Calculated properties

When an O vacancy with added H near the interface of amorphous HfO2 on amorphous SiO2 (model 2) (1.0 Å into the amorphous HfO2 from interface 1) is calculated with DFT-r2SCAN (remark: one site in one model; not checked against measurements), the energy released on binding a free H atom, with the defect in charge state +1 both before and after is 3.84 eV and the binding energy of H relative to a free H atom (positive if bound), Fermi level at the CBM of amorphous HfO2 is 2.51 eV.
We ran HISS on a Ga vacancy with added H near the interface of amorphous HfO2 on amorphous InGaZnO4 (at a depth of 1.0 Å in amorphous InGaZnO4 from interface 1) (remark: one site in one model; includes a wider rearrangement of the stack; an unsure charge correction; not checked against measurements) and found that its energy released on binding a free H atom, with the defect in charge state +3 both before and after is 4.93 eV and its energy released on binding a free H atom, with the defect in charge state +2 both before and after is 4.59 eV.